Calculated properties

MFM capacitor at V = 0 (film: Pca21 Hf0.5Zr0.5O2 (001), both electrodes: Mo (110)), 8 cation planes thick, ordered alloy, bcc Mo strained to fit the film, abrupt single-domain model, polarization counted from cubic fluorite, with 1/6 O added for each outermost cation at its top interface, at the bottom electrode by PBEsol on r²SCAN+rVV10 geometries (remark: the same calculation in r2SCAN+rVV10 missed its lab check; includes any change in the interface's bonding) => change in the electron barrier on polarization switching (pointing away from the electrode minus toward it) 0.10 eV